formula & case & method & remark & passivation reaction energy (negative if exothermic) exchanging atoms with F2 molecules (Fermi level at mid-gap of Si0.75Ge0.25) [eV] & passivation reaction energy (negative if exothermic) from HF, releasing 1/2 H2 (Fermi level at mid-gap of Si0.75Ge0.25) [eV] \\
\hline
SiO$_2$ on Si$_{0.75}$Ge$_{0.25}$(110) with the in-plane lattice parameter of the Si$_{0.75}$Ge$_{0.25}$ fixed to that of Si & Si dangling bond (backed by three Si, a centre of the Pb family) with added F near the interface, depth in Si$_{0.75}$Ge$_{0.25}$ = 1.0 Å, relative to interface 1 & hybrid DFT (HSE06) & one site in one model; the site was built around H, so may be tight; a lower structure may be missing; not checked against measurements & -4.84 & -1.93 \\